Calculated properties

At the r2SCAN+rVV10 level, the reaction CH3* + H* → CH4(g) (recombinative desorption) at the two atoms of one dimer (Si-CH3 and Ge-H) on 2×1-reconstructed Si(001) with all other surface sites terminated by Cl (periodic cell with a 2.36 nm² cross section) (remark: its k-points omit Γ, so the gap may be too wide; other bonds change too; the surface rearranged as it relaxed) shows a vacuum-aligned highest occupied eigenvalue of the slab in the final state without any gas-phase product of -6.19 eV and an energy of the slab's lowest unoccupied state relative to the vacuum level after reaction and removal of any gas-phase product of -4.97 eV.

At the transition-state theory on optB88-vdW//r2SCAN+rVV10 level, the reaction O-H* + Ru(EtCp)(dmpd) → O-Ru(EtCp)* + Hdmpd (Ru(EtCp)(dmpd) = (2,4-dimethylpentadienyl)(ethylcyclopentadienyl)ruthenium) at a full inhibitor layer of (dimethylamino)trimethylsilane (bound by SiMe3(NMe2) + H* → SiC3H9* + C2H7N; 2.8 per nm²), less one molecule per cell, on amorphous SiO₂ surface with an OH density of 4.1 nm⁻² (1.45 nm² supercell, gas pressure 10 Pa) (remark: not checked against measurements; from a constrained structure, not a true saddle; one patch of a glass that a learned potential made; the slab has a lower form; the top may be a constrained point on the way into the layer; with estimated vibrations) shows an activation energy for reaction out of the adsorbed state from the Arrhenius equation at 250 °C of 1.79 eV, a log10 of the forward rate constant from the adsorbed state (s⁻¹) at 250 °C of -3.9, a log10 k_r (reverse reaction, k_r in s⁻¹) at 250 °C of 3.3 and a log10 of the reaction probability per surface collision at 250 °C of -13.8.

At the scalar-relativistic CCSD(T) level, the Cr–Ge pair (neutral atoms, isolated) (lowest potential curve found, separated-atom asymptote set to zero) (remark: not checked against measurements) shows a pair potential V(r) at r = 0.25 Å of 8211.3 eV, a pair potential V(r) at r = 0.3 Å of 5332.0 eV, a pair potential V(r) at r = 0.35 Å of 3666.6 eV, a pair potential V(r) at r = 0.4 Å of 2557.9 eV, a pair potential V(r) at r = 0.45 Å of 1765.8 eV and a pair potential V(r) at r = 0.5 Å of 1250.1 eV.

At the r2SCAN meta-GGA level, Ta solute atom at the [0001]-tilt Σ7 (213̄0) symmetric GB in hexagonal close-packed Ru (solute coverage of one atom per 0.61 nm²) (remark: not checked against measurements; the host has moments that may be an artifact) shows a surface segregation energy from a substitutional site in bulk Ru, solute at its most stable site on either fracture surface (negative if bound) of -0.59 eV.

According to rev-vdW-DF2//r2SCAN+rVV10, the reaction 1/2 N2(g) → N(surface) on N-adsorbed Ni(100) (θ = 16.7 N/nm², initially adsorbate-free surface) (lateral cell area of 0.96 nm²) (remark: r2SCAN+rVV10 missed its lab check; a rebuilt layer, which a real surface needn't reach; its electronic state is in doubt) has a mean energy of reaction for building up this coverage from zero of -0.36 eV and an incremental reaction energy, averaged from 12.5 per nm² up to this coverage of 0.11 eV.

According to dielectric-dependent range-separated hybrid r2SCAN, W_Mo in free-standing monolayer 2H-MoS₂ has a stable defect charge q (E_F = midgap) of 0.00 e and a single stable charge state of 0.00 e.

At the r2SCAN-D4//ωB97X-D3(BJ) level, the gas-phase dissociative ionization e⁻ + ZnMe(OMe) → Zn(OMe) + CH3⁺ + 2 e⁻ (remark: not checked against measurements) shows a 0 K thermochemical threshold energy of 13.15 eV.

According to DFT (PBEsol), C_i at the Σ17 (1 5̄ 5)/(7̄ 1̄ 1) asymmetric GB of bcc Mo, 61.9° misorientation (number 2 of 64 candidate sites, most stable first, ranked by a machine-learned force field, solute areal density 0.71 nm⁻²) (remark: not checked against measurements) has a solute segregation energy with respect to the most stable solute site in bulk Mo (negative for attraction) of -2.05 eV.

At the RPBE//r2SCAN+rVV10 level, the reaction N-H* + RuO4 → N* and (RuO4·H)* on TiN(111), with a full layer of NH in the places of the next N (0.93 nm² cell) (remark: r2SCAN+rVV10 missed its lab check on barriers) shows a saddle-point energy relative to the isolated reactants of -1.12 eV.

According to rev-vdW-DF2, the decomposition of CH₃OH* into CH₃* + OH* on the Si-terminated (021) facet of TiSi₂ in the C49 structure (cell axes a < c < b) (remark: this method missed its lab check; a structure isn't fully relaxed; a lower path, on which other bonds change too, may exist) has a reaction barrier measured from the adsorbed reactant of 0.69 eV and an apparent activation energy relative to the gas-phase reactant of 0.18 eV.

According to RPBE//rev-vdW-DF2, Al(N(CH₃)₂)3 → Al(N(CH₃)₂)2 + N(CH₃)₂ (all species adsorbed, IrAl(110), Al/Ir termination) has a reaction barrier measured from the adsorbed reactant of 0.95 eV and an apparent activation energy relative to the gas-phase reactant of -0.15 eV.

According to rev-vdW-DF2, Al(CH₃)₂ClF(ads) → Al(CH₃)₂Cl(ads) + F(ads) on Al-terminated Al₃Ti(110) (remark: this method puts whole depositions too far uphill; an adsorbate has partly split) has an energy of reaction with all species adsorbed separately of 0.57 eV.